Computed values

| Compound | Symmetry | Functional | Result |
|---|---|---|---|
| Ti4C2SbTe | No. 187 | r²SCAN | ωp 3.90 eV; r.m.s. Fermi speed 4.20 ×10⁵ m/s; resistivity–mean free path product (ρλ) 14.5 ×10⁻¹⁶ Ω m²; lowest Drude plasma frequency 3.10 eV; ωp,max 4.25 eV; resistivity × MFP along the best axis 11.8 ×10⁻¹⁶ Ω m² |
| SrUCl6 | No. 148 | r2SCAN+U | total magnetic moment per atom 0.2 μB/atom |
| Mo2Rh6Pt | No. 12 | r²SCAN | Vzz(Mo) -0.86 ×10²¹ V/m²; ηQ(Mo) 0.60; size of the Mo NMR quadrupolar coupling CQ 0.460 MHz; highest Mo NQR frequency 0.130 MHz |
| Zr4SiTe5 | No. 12 | r2SCAN+rVV10 | Vzz(Si) -0.62 ×10²¹ V/m²; ηQ(Si) 0.01 |